B3LYP predicts that Al2GaSb3 (space group Cmc21) has a calculated minimum vertical band gap of 1.574 eV. DFT-PBEsol predicts that Al2CuAg (space group I4/mmm) has a resistivity–mean free path product in the basal plane of 7.824 10⁻¹⁶ Ω m² and a ρ × λ parallel to the c axis of 8.002 10⁻¹⁶ Ω m². DFT-PBEsol gives Zn2Cu4Si2Se5S3 (space group P1) a hole conductivity effective mass (directional harmonic mean) of 0.405 m_0, a Hill-averaged shear modulus G_H of 32.70 GPa, a VRH-averaged elastic modulus E of 86.17 GPa, a highest Γ-point phonon frequency of the simulation cell of 474.2 cm-1, a mixing energy relative to Cu2ZnSiS4 and Cu2ZnSiSe4 in the Pmn21 structure of 1.470 meV atom⁻¹ and an isotropic Poisson ratio (VRH) of 0.318. hybrid DFT (HSE06) predicts that CaGeP2O8 (space group C2/m) has a calculated minimum vertical band gap of 6.366 eV. DFT-PBEsol predicts that ReB2 (space group R-3m) (+1.6% (10-10) biaxial strain, out-of-plane dimension fixed) (remark: without LO-TO splitting) has a highest Γ-point phonon frequency of 852 cm-1. hybrid DFT (HSE06) predicts that CaInN (space group P4/nmm) (on the lattice of SrInN) has a calculated bandgap of 0.00 eV. DFT (r2SCAN) predicts that BaSrAgBi (space group F-43m) has a formation enthalpy of -0.75 eV atom⁻¹. r2SCAN-L predicts that NiIrSi2 (space group Pmc21) has a formation enthalpy of -0.52 eV atom⁻¹. AM05 predicts that AlRuZr (space group Cmcm) has a formation enthalpy of -0.59 eV atom⁻¹. TM predicts that GaFe3Si2 (space group P6/mmm) (biaxial ε_∥ = -1.6%, (0001) plane) has a density of states within about 0.4 eV of the Fermi energy of 0.409 states/eV per atom and a largest atomic spin magnetic moment of 1.625 μB. r2SCAN+D3(BJ) predicts that HfLi2Cl6 (space group R-3) (remark: without LO-TO splitting) has a highest Γ-point phonon frequency of 332 cm-1. hybrid DFT (HSE06) gives rhombohedral Al4C3 (+5.4% [0001]/[11-20] shear strain) a lowest zone-centre optic mode frequency (negative when imaginary) of 169.4 cm-1. DFT (r2SCAN) predicts that FeAuO2 (space group R-3m) has a mean atomic volume of 12.4 Å³/atom. HSEsol predicts that Sn2Ag (space group Fm-3m) (biaxial ε_∥ = +0.8%, (111) plane) (remark: doubtful) has a density of states within about 0.2 eV of the Fermi energy of 0.470 states/eV per atom and a mean Fermi speed of 11.36 10⁵ m/s. SevenNet-l3i5 (machine-learned potential) gives LaBaF5 (space group C2/c) a formation enthalpy of -4.10 eV atom⁻¹. DFT-PBEsol gives Pb3SSeTe (space group P3m1) a Debye temperature from elastic constants of 204.2 K.